compound	symmetry	system	method	remark	result
MgTe	P6422	(10-10) surface, 10.3 Å film	HSE06@PBE	-	ionisation energy 6.0 eV
Fe<sub>2</sub>Y<sub>3</sub>	P6<sub>3</sub>/m, hexagonal	-	PBEsol	doubtful	cell volume per atom 21 Å³/atom
CoNiPt<sub>2</sub>Si<sub>4</sub>	Pm, monoclinic	substitutional copper on the nickel site, 1 in 4	r²SCAN	-	density of states N(E) averaged over approximately E<sub>F</sub> ± 0.4 eV 0.251 states/eV per atom
ordered HfSe<sub>1.75</sub>Te<sub>0.25</sub>	Pm, monoclinic	substitutional sulfur on the selenium site (site 4 of 7), 1 in 14	MACE-MPA-0+D3(BJ) (machine-learned potential)	-	energy of substitution -0.5 eV
O<sub>3</sub>W	Pm-3m, cubic	neutral oxygen vacancy, 32-atom cell	PBE	doubtful: the moment doesn't fit the electron count, so bands are partly filled on this k-mesh	total spin magnetic moment of the cell 0.667 μ_B; maximum atom-resolved spin moment 0.063 μ_B
B<sub>4</sub>LuRu	Pbam, orthorhombic	substitutional carbon on the boron site (site 1 of 4), 6.25% C	r²SCAN	-	density of states N(E) averaged over approximately E<sub>F</sub> ± 0.4 eV 0.214 states/eV per atom
Bi<sub>3</sub>Ge<sub>4</sub>SbTe<sub>10</sub>	Pm, monoclinic	-	r²SCAN	doubtful: the k-mesh, or the interpolation on it, may be too coarse	Ge<sub>2</sub>Sb<sub>2</sub>Te<sub>5</sub>–Ge<sub>2</sub>Bi<sub>2</sub>Te<sub>5</sub> mixing energy (Cm endmembers as reference) 2.288 meV/atom
4H-BaO<sub>3</sub>Ru	P6<sub>3</sub>/mmc, hexagonal	neutral oxygen vacancy (site 2 of 2), 40-atom cell	PBEsol	doubtful	density of states N(E) averaged over approximately E<sub>F</sub> ± 0.4 eV 0.632 states/eV per atom
ordered Cd<sub>0.4</sub>Zn<sub>0.6</sub>S	Cm, monoclinic	neutral sulfur-on-cadmium antisite defect (site 1 of 2), 30-atom cell, from the pure elements	MACE-MPA-0 (machine-learned potential)	-	formation energy 2.9 eV
ordered Hf<sub>0.5</sub>Zr<sub>0.5</sub>(10-10)	R-3m, rhombohedral	5.4 Å film	PBE	-	density of states N(E) averaged over approximately E<sub>F</sub> ± 0.2 eV 1.386 states/eV per atom
4H-CSi(10-10)	-	10.7 Å film, hydrogen-capped	PW91	-	electron affinity χ 2.5 eV
ordered Mg<sub>0.2</sub>Zn<sub>0.8</sub>O	R3m, rhombohedral	neutral oxygen vacancy (site 3 of 5), 30-atom cell	PBE	-	average nearest-neighbor outward relaxation at the defect site -0.183 Å; maximum host-atom displacement Δr<sub>max</sub> 0.252 Å